Computed values

Hf2Ti3CN4 (R-3m, no. 166) was studied in rSCAN (remark: doubtful: it includes the strain energy of another functional's geometry), where its enthalpy of formation equals -1.80 eV per atom.
Within SCAN, CoPt2Si6 (I4/mmm) is found to have a calculated bandgap of 0.00 eV.